Computed values

Ba2InBiO6 (Fm-3m) | DFT (r2SCAN) | unit-cell edge length a: 8.476 Å | D_calc: 7.575 g/cc | average nearest-neighbor distance: 2.280 Å